Relaxed structures from a DFT study of these cases:
- B on C's site with added H near the interface of SiO2 on the polar faces of 4H-SiC
- B on C's site near the interface of SiO2 on the polar faces of 4H-SiC

They can include metastable forms and reference structures, such as a clean host or a free molecule. Learned potentials proposed many of the starting structures, and made any amorphous part.

A periodic cell (BC90H8O63Si120, charge +1), relaxed in r2SCAN:
282
Lattice="11.0972 0 0 -0.4268 11.089 0 -0.8096 0.6209 25.9901" pbc="T T T"
C 4.067 4.629 0.494
C 4.934 1.629 0.633
C 3.177 7.619 0.613
C 10.855 0.104 0.747
C 7.966 1.034 0.718
C 1.89 2.376 0.743
C 0.976 5.295 0.711
C 6.165 6.857 0.685
C 8.282 9.02 0.687
C 2.322 10.553 0.741
C 10.018 3.044 0.77
C 7.038 3.883 0.761
C 9.189 6.06 0.799
C 0.188 8.282 0.788
C 5.308 9.809 0.768
Si 3.63 2.893 1.216
Si 2.76 5.848 1.151
Si 7.039 10.314 1.25
Si 6.6 2.168 1.327
Si 5.744 5.125 1.276
Si 7.859 7.316 1.336
Si 4.883 8.078 1.314
Si 1.9 8.812 1.323
Si 4.037 11.036 1.342
Si 1.463 0.654 1.359
Si 0.609 3.572 1.364
Si 8.743 4.311 1.371
Si -0.22 6.58 1.419
Si 9.988 9.493 1.36
Si 9.639 1.357 1.476
C 3.625 2.893 3.148
C 2.756 5.838 3.112
C 1.473 0.661 3.244
C 6.601 2.145 3.218
C 0.624 3.602 3.247
C 8.742 4.352 3.247
C 5.735 5.106 3.18
C 7.882 7.313 3.223
C 4.885 8.064 3.201
C 1.909 8.798 3.216
C 10.006 9.514 3.247
C 7.04 10.304 3.176
C 4.04 11.028 3.224
C 9.609 1.38 3.314
C -0.216 6.566 3.276
Si 6.177 0.422 3.839
Si 3.189 1.172 3.835
Si 5.316 3.382 3.821
Si 2.345 4.121 3.801
Si 7.444 5.588 3.839
Si 4.455 6.334 3.807
Si 1.503 7.066 3.835
Si 6.597 8.565 3.82
Si 3.611 9.297 3.842
Si 0.216 1.889 3.904
Si 8.307 2.627 3.867
Si 10.451 4.838 3.875
Si 9.587 7.798 3.874
Si 0.624 10.02 3.864
Si 8.731 10.745 3.882
C 6.176 0.411 5.735
C 3.189 1.166 5.742
C 8.311 2.629 5.749
C 5.32 3.376 5.725
C 2.347 4.122 5.718
C 7.449 5.59 5.738
C 4.461 6.335 5.719
C 1.499 7.066 5.738
C 6.596 8.559 5.727
C 3.612 9.29 5.737
C 0.209 1.891 5.785
C 10.451 4.844 5.76
C 9.591 7.801 5.763
C 0.628 10.023 5.766
C 8.73 10.75 5.769
Si 6.601 2.135 6.346
Si 5.737 5.103 6.35
Si 1.49 0.663 6.391
Si 9.586 1.391 6.373
Si 3.619 2.887 6.359
Si 0.648 3.622 6.37
Si 8.737 4.355 6.36
Si 2.77 5.836 6.37
Si -0.209 6.572 6.361
Si 7.871 7.322 6.353
Si 4.89 8.06 6.357
Si 1.914 8.79 6.376
Si 10.017 9.527 6.389
Si 7.019 10.274 6.381
Si 4.041 11.01 6.359
C 6.604 2.134 8.219
C 8.742 4.358 8.245
C 5.734 5.108 8.245
C -0.205 6.578 8.245
C 7.867 7.332 8.237
C 4.033 10.999 8.244
C 1.486 0.667 8.292
C 9.584 1.391 8.254
C 3.612 2.892 8.256
C 0.654 3.624 8.26
C 2.767 5.836 8.279
C 4.89 8.058 8.261
C 1.91 8.789 8.274
C 10.015 9.534 8.28
C 7.016 10.281 8.281
Si 7.006 3.853 8.833
Si 9.171 6.115 8.826
Si 7.876 0.92 8.905
Si 4.907 1.629 8.884
Si 1.929 2.394 8.923
Si 10.047 3.103 8.851
Si 4.045 4.596 8.918
Si 1.062 5.343 8.912
Si 6.17 6.83 8.887
Si 3.195 7.561 8.915
Si 0.202 8.297 8.9
Si 8.298 9.048 8.901
Si 5.308 9.782 8.912
Si 2.34 10.512 8.91
Si -0.659 11.263 8.906
C 10.062 3.101 10.721
C 7.016 3.886 10.691
C 9.168 6.137 10.681
C 7.876 0.934 10.823
B 4.893 1.628 10.85
C 1.917 2.408 10.838
C 4.045 4.617 10.834
C 1.055 5.346 10.829
C 6.167 6.842 10.79
C 3.189 7.567 10.828
C 0.181 8.293 10.796
C 8.286 9.059 10.8
C 5.303 9.78 10.823
C 2.294 10.491 10.805
C -0.676 11.279 10.803
Si 8.747 4.388 11.123
Si 1.463 0.675 11.429
Si 5.777 5.113 11.412
Si -0.263 6.573 11.415
Si 7.878 7.316 11.402
Si 1.87 8.788 11.439
Si 10.002 9.55 11.411
Si 9.586 1.444 11.477
Si 6.64 2.24 11.506
Si 0.601 3.64 11.487
Si 2.753 5.856 11.484
Si 4.889 8.064 11.484
Si 7.001 10.298 11.454
Si 3.96 10.961 11.532
Si 3.568 2.956 11.597
C 8.747 4.344 12.848
C 1.476 0.682 13.282
C 5.819 5.088 13.291
C -0.286 6.542 13.316
C 7.9 7.281 13.297
C 1.87 8.796 13.313
C 10.012 9.567 13.279
C 7.013 10.29 13.339
C 9.584 1.46 13.447
C 6.636 2.194 13.434
C 0.566 3.633 13.43
C 2.781 5.864 13.385
C 4.915 8.059 13.423
C 4.005 10.963 13.448
C 3.575 2.939 13.524
Si 7.642 5.452 13.825
Si 8.365 2.896 13.928
Si 10.196 4.809 13.884
Si 1.414 7.081 13.93
Si 9.592 7.826 13.871
Si 0.611 10.05 13.911
Si 6.162 0.432 13.99
Si 3.158 1.145 14.003
Si 0.225 1.878 14.02
Si 5.357 3.428 14.012
Si 4.554 6.307 13.954
Si 6.658 8.536 13.983
Si 8.722 10.784 13.951
Si 2.233 4.213 14.097
Si 3.545 9.211 14.074
C 8.73 4.432 15.179
H 1.252 7.147 15.376
O 9.533 7.958 15.499
O 6.048 0.434 15.603
O 2.947 1.031 15.629
O 5.524 3.648 15.636
O 4.783 6.173 15.58
O 6.984 8.572 15.612
O 0.66 10.222 15.554
O 8.727 10.527 15.58
O 0.427 1.669 15.674
O 1.953 4.503 15.698
O 3.307 8.921 15.679
Si 8.479 9.018 16.16
Si 1.52 0.55 16.258
H 8.711 4.479 16.264
Si 5.175 4.932 16.565
H 10.404 1.791 17.128
Si 2.376 5.138 17.144
O 2.419 6.753 17.137
Si 6.218 0.746 17.169
Si 3.07 8.243 17.153
O 7.448 1.782 17.318
O 3.86 4.57 17.427
O 6.258 5.309 17.693
O 8.745 8.966 17.724
O 4.883 1.456 17.764
O 4.541 8.169 17.801
O 6.076 10.4 17.879
O 1.211 11.513 17.854
O 10.01 1.539 17.973
O 2.092 9.121 18.093
Si 8.595 2.16 18.397
O 1.481 4.572 18.362
O 8.708 3.784 18.517
O 8.943 6.487 18.707
Si 5.57 9.064 18.657
Si 8.383 7.99 18.962
Si 1.469 10.335 18.971
O 6.771 8.068 19.07
Si 4.556 2.216 19.166
O 2.992 2.598 19.292
Si 5.881 5.045 19.293
O 5.489 3.486 19.424
Si 8.703 5.081 19.493
Si 1.878 3.689 19.682
O 0.049 10.018 19.656
O 8.143 1.457 19.783
H 4.828 5.931 19.777
O 4.826 9.553 19.988
O 0.528 2.977 20.225
O 7.234 5.233 20.162
O 2.489 10.683 20.199
O 4.968 1.162 20.311
O 9.04 8.591 20.295
O 9.814 4.87 20.638
Si 4.047 10.767 20.691
Si 10.082 9.7 20.83
O 2.434 4.644 20.896
Si 8.658 1.173 21.284
Si -0.52 3.603 21.307
O 9.247 10.998 21.317
O 9.503 2.488 21.734
O 1.053 6.706 21.749
O -0.23 9.038 22.083
O 7.344 0.931 22.216
Si 1.646 5.255 22.182
O 4.516 10.66 22.238
O 0.401 4.229 22.508
Si 0.195 7.644 22.752
Si 5.622 11.518 23.072
O 9.966 6.8 23.193
O 2.528 5.524 23.514
O 5.225 1.569 23.836
O 1.141 7.917 24.046
O 8.834 4.459 24.089
O 4.101 3.698 24.209
O 9.776 2.029 24.307
O 5.088 5.982 24.302
O 3.942 8.175 24.256
O 6.686 8.239 24.264
O 2.398 10.112 24.322
O 8.713 10.37 24.319
O 6.162 10.647 24.31
O 0.004 11.227 24.318
O 2.62 1.581 24.354
Si 9.594 5.876 24.457
Si 3.683 5.176 24.596
Si 4.072 2.204 24.738
Si 5.329 7.507 24.803
Si 2.448 8.556 24.751
Si 7.323 9.663 24.822
Si 1.503 11.312 24.885
Si 9.638 11.62 24.869
Si 8.804 3.118 25.029
O 7.454 2.133 25.312
O -0.09 5.66 25.274
O 8.557 6.765 25.344
H 0.999 3.008 25.638
H 6.261 4.494 25.656
H -0.643 8.855 25.682
H 4.466 10.44 25.665

A periodic cell (BC90H8O63Si120, charge +2, net moment 1 μB), relaxed in r2SCAN:
282
Lattice="11.0972 0 0 -0.4268 11.089 0 -0.8096 0.6209 25.9901" pbc="T T T"
C 4.06 4.629 0.492
C 4.932 1.629 0.631
C 3.178 7.62 0.608
C 10.857 0.102 0.742
C 7.968 1.034 0.708
C 1.888 2.377 0.74
C 0.964 5.281 0.691
C 6.171 6.853 0.682
C 8.287 9.019 0.684
C 2.323 10.556 0.737
C 10.014 3.038 0.762
C 7.032 3.879 0.756
C 9.2 6.044 0.773
C 0.194 8.283 0.782
C 5.309 9.809 0.763
Si 3.627 2.895 1.22
Si 2.763 5.861 1.159
Si 6.591 2.166 1.329
Si 5.739 5.126 1.28
Si 7.853 7.332 1.344
Si 4.883 8.083 1.316
Si 1.906 8.821 1.326
Si 7.034 10.317 1.251
Si 4.035 11.039 1.343
Si 1.462 0.654 1.361
Si 0.598 3.562 1.371
Si 8.736 4.299 1.372
Si -0.218 6.603 1.433
Si 9.987 9.5 1.364
Si 9.636 1.353 1.478
C 3.624 2.891 3.147
C 2.752 5.837 3.109
C 1.474 0.661 3.242
C 6.603 2.142 3.215
C 0.622 3.602 3.246
C 8.741 4.351 3.242
C 5.734 5.104 3.179
C 7.887 7.309 3.22
C 4.886 8.062 3.199
C 1.91 8.799 3.214
C 10.008 9.514 3.245
C 7.043 10.302 3.173
C 4.041 11.026 3.223
C 9.61 1.379 3.312
C -0.216 6.564 3.273
Si 6.175 0.421 3.844
Si 3.189 1.171 3.839
Si 5.314 3.38 3.825
Si 2.344 4.12 3.805
Si 7.442 5.585 3.845
Si 4.454 6.334 3.812
Si 1.506 7.071 3.843
Si 6.595 8.567 3.826
Si 3.611 9.299 3.848
Si 0.216 1.887 3.909
Si 8.307 2.625 3.871
Si 10.449 4.835 3.88
Si 9.586 7.804 3.884
Si 0.626 10.023 3.87
Si 8.731 10.746 3.887
C 6.177 0.41 5.735
C 3.19 1.164 5.741
C 8.312 2.629 5.748
C 5.321 3.375 5.724
C 2.347 4.121 5.716
C 7.449 5.589 5.738
C 4.46 6.334 5.718
C 1.499 7.065 5.738
C 6.596 8.558 5.726
C 3.612 9.288 5.737
C 0.209 1.891 5.785
C 10.451 4.844 5.759
C 9.592 7.801 5.764
C 0.629 10.023 5.766
C 8.731 10.749 5.769
Si 6.602 2.135 6.35
Si 1.491 0.662 6.397
Si 9.587 1.391 6.378
Si 3.619 2.887 6.362
Si 0.648 3.621 6.375
Si 8.737 4.354 6.365
Si 5.737 5.102 6.354
Si 2.77 5.834 6.375
Si -0.209 6.571 6.368
Si 7.871 7.321 6.359
Si 4.889 8.058 6.362
Si 1.914 8.789 6.382
Si 10.018 9.527 6.395
Si 7.021 10.273 6.386
Si 4.041 11.009 6.363
C 6.606 2.133 8.219
C 8.743 4.357 8.246
C 5.734 5.107 8.245
C -0.204 6.576 8.247
C 7.868 7.331 8.238
C 4.033 10.996 8.244
C 1.487 0.666 8.293
C 9.585 1.39 8.256
C 3.614 2.889 8.257
C 0.656 3.623 8.261
C 2.768 5.833 8.28
C 4.89 8.057 8.261
C 1.91 8.787 8.275
C 10.016 9.533 8.282
C 7.016 10.279 8.282
Si 7.007 3.853 8.836
Si 9.171 6.114 8.83
Si 7.875 0.919 8.907
Si 4.909 1.627 8.879
Si 1.931 2.393 8.925
Si 10.048 3.103 8.854
Si 4.045 4.595 8.92
Si 1.062 5.341 8.916
Si 6.17 6.829 8.891
Si 3.195 7.559 8.918
Si 0.202 8.296 8.905
Si 8.299 9.047 8.905
Si 5.308 9.781 8.914
Si 2.34 10.511 8.913
Si -0.659 11.263 8.91
C 10.064 3.1 10.723
C 7.017 3.887 10.692
C 9.168 6.137 10.682
C 7.87 0.935 10.824
B 4.893 1.622 10.846
C 1.924 2.405 10.839
C 4.047 4.614 10.836
C 1.056 5.344 10.831
C 6.167 6.843 10.791
C 3.189 7.565 10.83
C 0.18 8.292 10.797
C 8.285 9.06 10.802
C 5.302 9.781 10.824
C 2.291 10.488 10.806
C -0.679 11.279 10.804
Si 8.749 4.389 11.127
Si 1.461 0.673 11.434
Si 5.778 5.115 11.418
Si -0.264 6.572 11.421
Si 7.878 7.317 11.408
Si 1.868 8.785 11.444
Si 10.001 9.549 11.416
Si 9.585 1.445 11.483
Si 6.644 2.248 11.515
Si 0.602 3.641 11.494
Si 2.752 5.856 11.49
Si 4.888 8.063 11.491
Si 7 10.298 11.459
Si 3.954 10.956 11.539
Si 3.565 2.963 11.61
C 8.747 4.343 12.851
C 1.474 0.681 13.285
C 5.819 5.089 13.294
C -0.286 6.541 13.319
C 7.9 7.28 13.3
C 1.869 8.795 13.316
C 10.011 9.566 13.281
C 7.012 10.29 13.342
C 9.582 1.46 13.449
C 6.634 2.194 13.435
C 0.566 3.632 13.432
C 2.781 5.863 13.388
C 4.914 8.059 13.425
C 4.003 10.962 13.45
C 3.576 2.938 13.527
Si 7.642 5.452 13.83
Si 8.366 2.897 13.934
Si 10.196 4.809 13.889
Si 1.412 7.08 13.936
Si 9.591 7.826 13.877
Si 0.609 10.049 13.916
Si 6.16 0.431 13.995
Si 3.156 1.143 14.008
Si 0.223 1.878 14.025
Si 5.357 3.43 14.02
Si 4.554 6.308 13.961
Si 6.657 8.536 13.989
Si 8.721 10.783 13.956
Si 2.231 4.214 14.105
Si 3.544 9.209 14.08
C 8.729 4.432 15.182
H 1.251 7.145 15.382
O 9.532 7.959 15.503
O 6.043 0.437 15.604
O 2.945 1.032 15.631
O 5.525 3.65 15.64
O 4.784 6.174 15.584
O 6.984 8.572 15.615
O 0.659 10.223 15.557
O 8.726 10.528 15.583
O 0.425 1.67 15.676
O 1.95 4.503 15.703
O 3.305 8.919 15.682
Si 8.479 9.019 16.165
Si 1.518 0.551 16.263
H 8.71 4.478 16.268
Si 5.174 4.934 16.573
H 10.408 1.795 17.143
O 2.417 6.752 17.138
Si 6.218 0.746 17.172
Si 2.373 5.138 17.151
Si 3.067 8.242 17.158
O 7.448 1.782 17.316
O 3.857 4.57 17.431
O 6.257 5.312 17.699
O 8.745 8.969 17.729
O 4.883 1.454 17.772
O 4.537 8.17 17.807
O 1.636 0.428 17.857
O 6.078 10.398 17.877
O 10.008 1.538 17.983
O 2.084 9.121 18.093
Si 8.592 2.163 18.397
O 1.479 4.572 18.368
O 8.707 3.786 18.516
O 8.943 6.489 18.709
Si 5.57 9.064 18.658
Si 8.381 7.991 18.964
Si 1.466 10.336 18.971
O 6.77 8.066 19.07
Si 4.557 2.216 19.171
O 2.991 2.596 19.297
Si 5.88 5.047 19.3
O 5.488 3.488 19.429
Si 8.7 5.083 19.492
Si 1.877 3.685 19.684
O 0.045 10.023 19.656
O 8.133 1.464 19.785
H 4.826 5.933 19.785
O 4.832 9.557 19.992
O 0.528 2.974 20.234
O 7.234 5.234 20.167
O 2.487 10.68 20.2
O 4.965 1.165 20.321
O 9.036 8.592 20.301
O 9.812 4.872 20.639
Si 4.044 10.767 20.688
Si 10.076 9.707 20.825
O 2.431 4.64 20.903
Si 8.653 1.178 21.281
Si -0.526 3.604 21.305
O 9.242 11.002 21.321
O 9.497 2.491 21.741
O 1.056 6.71 21.748
O -0.233 9.05 22.084
O 7.343 0.932 22.224
Si 1.639 5.255 22.179
O 4.507 10.658 22.24
O 0.388 4.239 22.515
Si 0.197 7.655 22.739
Si 5.617 11.514 23.064
O 9.963 6.807 23.183
O 2.514 5.524 23.521
O 5.227 1.559 23.848
O 1.137 7.923 24.043
O 8.825 4.459 24.088
O 4.106 3.699 24.21
O 9.773 2.026 24.306
O 5.087 5.98 24.303
O 3.947 8.177 24.256
O 6.702 8.224 24.272
O 2.406 10.117 24.323
O 8.715 10.364 24.319
O 6.157 10.634 24.304
O 0.005 11.222 24.316
O 2.614 1.588 24.354
Si 9.588 5.872 24.425
Si 3.678 5.175 24.587
Si 4.07 2.203 24.732
Si 2.449 8.558 24.739
Si 5.33 7.505 24.795
Si 7.322 9.662 24.812
Si 1.505 11.315 24.878
Si 9.64 11.614 24.861
Si 8.8 3.111 25.021
O 7.448 2.128 25.311
O -0.106 5.702 25.28
O 8.572 6.765 25.351
H 0.996 3.011 25.635
H 6.254 4.487 25.651
H -0.638 8.853 25.677
H 4.467 10.44 25.66

A periodic cell (BC90H8O63Si120, charge +3), relaxed in r2SCAN:
282
Lattice="11.0972 0 0 -0.4268 11.089 0 -0.8096 0.6209 25.9901" pbc="T T T"
C 4.059 4.63 0.488
C 4.93 1.63 0.628
C 3.177 7.623 0.602
C 10.857 0.104 0.737
C 7.97 1.037 0.697
C 1.887 2.38 0.735
C 0.962 5.282 0.68
C 6.17 6.855 0.677
C 8.287 9.022 0.68
C 2.322 10.558 0.731
C 10.012 3.039 0.756
C 7.03 3.88 0.751
C 9.202 6.046 0.764
C 0.194 8.286 0.776
C 5.307 9.811 0.758
Si 3.625 2.9 1.215
Si 2.761 5.866 1.153
Si 7.029 10.321 1.246
Si 6.584 2.171 1.325
Si 5.734 5.13 1.276
Si 7.848 7.338 1.341
Si 4.879 8.086 1.312
Si 1.905 8.825 1.321
Si 4.031 11.043 1.339
Si 1.459 0.658 1.355
Si 0.594 3.565 1.367
Si 8.733 4.303 1.368
Si -0.22 6.609 1.43
Si 9.983 9.504 1.36
Si 9.637 1.357 1.475
C 3.625 2.891 3.143
C 2.752 5.838 3.105
C 1.474 0.662 3.238
C 6.605 2.14 3.211
C 0.622 3.603 3.242
C 8.742 4.352 3.238
C 5.735 5.104 3.176
C 7.888 7.309 3.216
C 4.887 8.062 3.196
C 1.91 8.8 3.21
C 10.009 9.514 3.242
C 7.044 10.303 3.168
C 4.042 11.026 3.22
C 9.611 1.38 3.31
C -0.214 6.564 3.269
Si 6.173 0.423 3.844
Si 3.187 1.174 3.837
Si 5.312 3.383 3.822
Si 2.343 4.122 3.803
Si 7.44 5.587 3.844
Si 4.452 6.336 3.811
Si 1.506 7.074 3.842
Si 6.592 8.57 3.825
Si 3.609 9.301 3.847
Si 0.216 1.889 3.907
Si 8.307 2.628 3.87
Si 10.448 4.838 3.879
Si 9.585 7.807 3.884
Si 0.626 10.025 3.869
Si 8.73 10.748 3.886
C 6.18 0.409 5.734
C 3.192 1.163 5.739
C 8.315 2.628 5.745
C 5.324 3.374 5.721
C 2.349 4.12 5.713
C 7.451 5.589 5.736
C 4.461 6.333 5.715
C 1.501 7.065 5.736
C 6.598 8.558 5.723
C 3.613 9.287 5.736
C 0.212 1.89 5.783
C 10.453 4.843 5.757
C 9.594 7.8 5.762
C 0.631 10.023 5.764
C 8.733 10.749 5.768
Si 6.607 2.135 6.349
Si 1.493 0.66 6.397
Si 9.591 1.39 6.378
Si 3.621 2.886 6.36
Si 0.651 3.62 6.375
Si 8.741 4.354 6.365
Si 5.74 5.101 6.354
Si 2.771 5.833 6.375
Si -0.206 6.57 6.369
Si 7.874 7.32 6.361
Si 4.892 8.057 6.364
Si 1.916 8.787 6.384
Si 10.021 9.526 6.396
Si 7.024 10.272 6.388
Si 4.044 11.007 6.363
C 6.61 2.131 8.219
C 8.745 4.355 8.246
C 5.736 5.106 8.244
C -0.203 6.575 8.246
C 7.869 7.33 8.237
C 4.036 10.994 8.244
C 1.489 0.665 8.292
C 9.587 1.389 8.255
C 3.617 2.887 8.253
C 0.657 3.622 8.26
C 2.769 5.833 8.279
C 4.892 8.056 8.261
C 1.912 8.787 8.276
C 10.018 9.531 8.281
C 7.019 10.277 8.282
Si 7.008 3.854 8.836
Si 9.173 6.113 8.832
Si 7.878 0.918 8.908
Si 4.911 1.629 8.873
Si 1.933 2.393 8.924
Si 10.051 3.101 8.855
Si 4.046 4.594 8.92
Si 1.063 5.341 8.917
Si 6.173 6.829 8.893
Si 3.197 7.558 8.92
Si 0.204 8.295 8.907
Si 8.301 9.045 8.908
Si 5.311 9.78 8.917
Si 2.341 10.511 8.914
Si -0.657 11.261 8.911
C 10.066 3.096 10.723
C 7.011 3.881 10.694
C 9.169 6.134 10.682
C 7.868 0.932 10.825
B 4.887 1.621 10.84
C 1.926 2.403 10.838
C 4.048 4.613 10.835
C 1.056 5.343 10.831
C 6.168 6.841 10.791
C 3.191 7.564 10.831
C 0.183 8.291 10.798
C 8.288 9.056 10.803
C 5.304 9.78 10.825
C 2.295 10.491 10.807
C -0.679 11.277 10.805
Si 8.753 4.386 11.128
Si 1.462 0.672 11.438
Si 5.777 5.114 11.423
Si -0.263 6.571 11.424
Si 7.88 7.313 11.412
Si 1.87 8.783 11.449
Si 10.003 9.547 11.42
Si 9.589 1.442 11.489
Si 6.657 2.243 11.525
Si 0.603 3.64 11.498
Si 2.751 5.855 11.495
Si 4.889 8.059 11.497
Si 7.004 10.291 11.466
Si 3.96 10.945 11.55
Si 3.564 2.966 11.618
C 8.744 4.338 12.851
C 1.475 0.68 13.285
C 5.819 5.086 13.295
C -0.287 6.539 13.32
C 7.901 7.276 13.301
C 1.87 8.794 13.317
C 10.012 9.564 13.283
C 7.014 10.286 13.345
C 6.631 2.188 13.435
C 0.566 3.63 13.431
C 2.781 5.862 13.39
C 4.916 8.057 13.427
C 9.582 1.456 13.45
C 3.576 2.937 13.53
C 4.004 10.96 13.452
Si 7.641 5.451 13.835
Si 8.367 2.894 13.939
Si 10.195 4.809 13.892
Si 1.411 7.079 13.942
Si 9.591 7.825 13.883
Si 0.609 10.048 13.922
Si 6.161 0.425 14.004
Si 3.156 1.141 14.014
Si 0.225 1.877 14.031
Si 5.357 3.43 14.028
Si 4.553 6.306 13.968
Si 6.659 8.533 13.995
Si 8.722 10.779 13.963
Si 2.227 4.215 14.113
Si 3.543 9.204 14.089
C 8.73 4.432 15.184
H 1.248 7.146 15.387
O 9.532 7.957 15.507
O 6.042 0.435 15.609
O 2.946 1.028 15.634
O 5.53 3.65 15.643
O 4.787 6.17 15.586
O 6.985 8.569 15.618
O 0.658 10.223 15.559
O 8.728 10.525 15.586
O 0.429 1.671 15.677
O 1.941 4.504 15.705
O 3.302 8.914 15.685
Si 8.48 9.017 16.174
Si 1.519 0.55 16.27
H 8.71 4.475 16.27
Si 5.174 4.931 16.581
O 2.414 6.749 17.137
Si 6.22 0.745 17.18
H 10.423 1.82 17.165
Si 2.369 5.135 17.157
Si 3.064 8.239 17.167
O 7.456 1.776 17.311
O 3.852 4.562 17.427
O 6.253 5.31 17.706
O 8.746 8.97 17.735
O 4.888 1.46 17.773
O 4.536 8.167 17.808
O 1.637 0.429 17.861
O 6.074 10.395 17.881
O 10.013 1.542 17.993
O 2.081 9.121 18.094
Si 8.593 2.165 18.398
O 1.475 4.565 18.371
O 8.702 3.789 18.51
O 8.943 6.49 18.708
Si 5.569 9.061 18.662
Si 8.38 7.99 18.97
Si 1.463 10.334 18.975
O 6.769 8.063 19.072
Si 4.558 2.216 19.177
O 2.991 2.592 19.3
Si 5.88 5.048 19.31
O 5.485 3.489 19.44
Si 8.7 5.084 19.49
Si 1.876 3.679 19.688
O 0.038 10.025 19.653
O 8.128 1.467 19.784
H 4.826 5.934 19.792
O 4.827 9.55 19.995
O 0.529 2.968 20.241
O 7.237 5.234 20.172
O 2.482 10.677 20.205
O 4.965 1.159 20.322
O 9.033 8.592 20.307
O 9.815 4.871 20.634
Si 4.04 10.762 20.688
Si 10.072 9.711 20.824
O 2.429 4.638 20.905
Si 8.65 1.181 21.279
Si -0.528 3.603 21.304
O 9.239 11.006 21.323
O 9.492 2.495 21.745
O 1.056 6.714 21.745
O -0.232 9.059 22.084
O 7.342 0.933 22.226
Si 1.634 5.256 22.174
O 4.502 10.655 22.243
O 0.381 4.244 22.518
Si 0.196 7.662 22.73
Si 5.614 11.512 23.058
O 9.96 6.815 23.176
O 2.508 5.526 23.522
O 5.228 1.556 23.851
O 1.133 7.927 24.042
O 8.818 4.464 24.087
O 4.111 3.702 24.209
O 9.767 2.026 24.304
O 5.087 5.981 24.302
O 3.947 8.181 24.252
O 6.706 8.221 24.272
O 2.409 10.121 24.321
O 8.716 10.361 24.317
O 6.155 10.635 24.303
O 0.004 11.223 24.312
O 2.609 1.595 24.352
Si 9.585 5.877 24.412
Si 3.677 5.178 24.576
Si 4.068 2.205 24.722
Si 2.447 8.561 24.728
Si 5.33 7.507 24.786
Si 7.321 9.663 24.803
Si 1.505 11.318 24.868
Si 9.639 11.614 24.851
Si 8.798 3.114 25.012
O 7.444 2.129 25.311
O -0.112 5.71 25.277
O 8.573 6.769 25.349
H 0.993 3.017 25.63
H 6.249 4.488 25.646
H -0.639 8.856 25.671
H 4.466 10.442 25.655
